First-principles data

Crystal	Space group	Theory	Result	experiment
potassium cadmium tin sulfide K2CdSnS4	C2	PBEsol	mass per unit volume 3.25 g/cm3	K2CdSnS4 (monoclinic): density = 3.209 g/cm³ (X-ray density)
Sr-Pd-In compound SrPd3In2	P6mm	r²SCAN	mass per unit volume 8.29 g/cm3; decomposition energy ΔE_d (compound minus competing phases) -49 meV/atom; crystal binding energy relative to isolated atoms 3.87 eV atom⁻¹; N(E_F) 0.23 per eV per atom	-
praseodymium rhodium silicide PrRh2Si2	I4/mmm	r²SCAN	mass per unit volume 7.79 g/cm3; decomposition energy ΔE_d (compound minus competing phases) -85 meV/atom; N(E_F) 0.51 per eV per atom	-
rubidium lithium tin oxide RbLiSnO2	C2/m	vdW-DF-cx	mass per unit volume 4.25 g/cm3; decomposition energy ΔE_d (compound minus competing phases) 36 meV/atom	-
PbGe3Se4	P-6m2	vdW-DF3-opt2	mass per unit volume 6.40 g/cm3; N(E_F) 0.043 per eV per atom	-
lead uranium oxide Pb2UO5	C2/c	r²SCAN	mass per unit volume 9.09 g/cm3; decomposition energy ΔE_d (compound minus competing phases) 17 meV/atom; crystal binding energy relative to isolated atoms 5.47 eV atom⁻¹	-
calcium gallium arsenide Ca5Ga6As2	R-3m	r²SCAN	mass per unit volume 4.35 g/cm3; decomposition energy ΔE_d (compound minus competing phases) -9 meV/atom; crystal binding energy relative to isolated atoms 3.40 eV atom⁻¹; N(E_F) 0.07 per eV per atom	-
TeSe2	P-3m1	r2SCAN+rVV10	mass per unit volume 5.76 g/cm3; decomposition energy ΔE_d (compound minus competing phases) 12 meV/atom; crystal binding energy relative to isolated atoms 2.64 eV atom⁻¹	-
Si2P4O3F2	C2	r2SCAN+rVV10	mass per unit volume 2.18 g/cm3; decomposition energy ΔE_d (compound minus competing phases) 41 meV/atom; crystal binding energy relative to isolated atoms 5.09 eV atom⁻¹	-
Ti-Pd-In compound Ti2Pd2In	P4/mbm	r²SCAN	mass per unit volume 8.26 g/cm3; decomposition energy ΔE_d (compound minus competing phases) 7 meV/atom; N(E_F) 0.71 per eV per atom	-
Ti7Rh9	Cmm2	r²SCAN	mass per unit volume 8.95 g/cm3; crystal binding energy relative to isolated atoms 5.87 eV atom⁻¹; N(E_F) 0.77 per eV per atom	-
KCu3Te2	C2/m	r²SCAN	mass per unit volume 5.70 g/cm3; decomposition energy ΔE_d (compound minus competing phases) 20 meV/atom; crystal binding energy relative to isolated atoms 3.24 eV atom⁻¹	-
potassium europium sulfide KEuS2	R-3m	r²SCAN	mass per unit volume 3.87 g/cm3; decomposition energy ΔE_d (compound minus competing phases) 22 meV/atom; crystal binding energy relative to isolated atoms 4.09 eV atom⁻¹; N(E_F) 0.66 per eV per atom	-
TaB2PO8	R3	r²SCAN	mass per unit volume 3.20 g/cm3; decomposition energy ΔE_d (compound minus competing phases) 148 meV/atom; crystal binding energy relative to isolated atoms 6.43 eV atom⁻¹	-
Li-Al compound Li3Al5	Cmmm	r²SCAN	mass per unit volume 2.01 g/cm3; decomposition energy ΔE_d (compound minus competing phases) 50 meV/atom; crystal binding energy relative to isolated atoms 2.93 eV atom⁻¹; N(E_F) 0.30 per eV per atom	-
PbGe2Br3Cl3	P1	optB86b-vdW	mass per unit volume 4.39 g/cm3	-